First-principles data

Ba₂PdCuSb₂ (P-6m2, #187) | r2SCAN+rVV10 | interband part of Im ε(ω) at a photon energy of 0.5 eV 9.2 | interband part of Im ε(ω) at a photon energy of 0.75 eV 9.6 | interband part of Im ε(ω) at a photon energy of 1 eV 16 | interband part of Im ε(ω) at a photon energy of 1.25 eV 4.8 | interband part of Im ε(ω) at a photon energy of 1.5 eV 7.0 | interband part of Im ε(ω) at a photon energy of 2 eV 9.8
RbLi₆SbO₆ (R-3m, #166) | DFT (r2SCAN) | zz component of the Rb electric-field-gradient tensor in its principal axis system -5.88 ×10²¹ V/m² | Rb quadrupolar asymmetry parameter ηQ 0.00 | Rb NQCC (absolute value) 19.0 MHz | highest pure quadrupole resonance frequency of rubidium 9.48 MHz | zz component of the Li electric-field-gradient tensor in its principal axis system 0.22 ×10²¹ V/m² | Li quadrupolar asymmetry parameter ηQ 0.29
ZrPt₂Ag (I4/mmm, #139) | DFT (r2SCAN) | average volume per atom 16.8 Å³ per atom
Rb₂TlAgBr₆ (P2₁/c, #14) | r2SCAN+rVV10 | formation energy per atom -1.17 eV atom⁻¹
AuPbSb (P6₃mc, #186) | r2SCAN+rVV10 | average interband ε₂ between 800 and 2500 nm 37
LaIClF (R3m, #160) | r2SCAN+rVV10 | minimum La–F interatomic distance 2.44 Å | minimum Cl–F interatomic distance 2.97 Å | minimum La–I interatomic distance 3.33 Å
YNiAl4 (Cmcm) | DFT (r2SCAN) | real part of the relative permittivity at 633 nm 0.61 | optical dielectric constant (imaginary part, 633 nm) 24
K₂HfCl₆ (potassium hexachlorohafnate) (P2₁/c, #14) | r2SCAN+rVV10 | formation energy per atom -2.32 eV atom⁻¹ [expt.: K2HfCl6 (Fm-3m): formation enthalpy -1957 kJ/mol (298 K)]
Ba₃Au₂Bi₄ (C2/m, #12) | r2SCAN+rVV10 | Bi 6p PDOS per atom integrated over occupied states 4.0 | bismuth 6p band centre (filled states only, Fermi level at zero) -2.49 eV
UO₂Cl₂ (uranyl chloride) (Pnma, #62) | r2SCAN shifted to the HSE06 gap+SOC | refractive index for 589 nm light polarised parallel to the a-axis 1.97 | refractive index at 589 nm for light polarized along b 2.25 | n (E ∥ c, λ = 589 nm) 1.98
HfNi₂ZnAl₄ (I4/mmm, #139) | DFT (r2SCAN) | elastic tensor component C11 243 GPa | elastic tensor component C12 66.2 GPa | elastic tensor component C13 88.7 GPa | elastic tensor component C33 227 GPa | elastic tensor component C44 96.6 GPa | elastic tensor component C66 89.4 GPa
Al₄SnS₇ (Pc, #7) | DFT (r2SCAN) | effective electron mass at 2° to the a direction 0.44 m0 | electron effective mass me* at 2° from the (001) normal 0.91 m0 | electron effective mass along b 5.6 m0